{"compound": "NiBe2B2", "space_group": "Pnnm", "method": "GGA-PBE", "formation energy [eV per atom]": 0.14}
{"compound": "SrFeGe2O6", "space_group": "C2/c", "method": "r2SCAN+U", "formation energy [eV per atom]": -2.20}
{"compound": "CuTaMoS4", "space_group": "Pmma", "method": "GGA-PBE", "formation energy [eV per atom]": -0.79}
{"compound": "KCl2", "space_group": "I4/mmm", "method": "r2SCAN+rVV10", "formation energy [eV per atom]": -1.58}
{"compound": "Li2BaTe2", "space_group": "Pnma", "method": "r2SCAN+rVV10", "formation energy [eV per atom]": -1.53}
{"compound": "antifluorite disilver telluride", "space_group": "Fm-3m", "method": "GGA-PBE", "formation energy [eV per atom]": -0.02, "experimental value": "Ag2Te (P21/c): formation enthalpy -37.24 kJ/mol"}
{"compound": "TaSbO3", "space_group": "C2/m", "method": "r2SCAN+D4", "formation energy [eV per atom]": -2.31}
{"compound": "Li3B2I", "space_group": "P63/mmc", "method": "r²SCAN", "formation energy [eV per atom]": -0.27}
{"compound": "MnRh3C", "space_group": "Pm-3m", "method": "r²SCAN", "formation energy [eV per atom]": -0.13}
{"compound": "AuTlAs", "space_group": "P21/c", "method": "r2SCAN+rVV10", "formation energy [eV per atom]": -0.06}
{"compound": "Li3CuS2", "space_group": "Ibam", "method": "GGA-PBE", "formation energy [eV per atom]": -1.06}
{"compound": "WAs2", "space_group": "C2/m", "method": "r2SCAN+rVV10", "formation energy [eV per atom]": -0.09}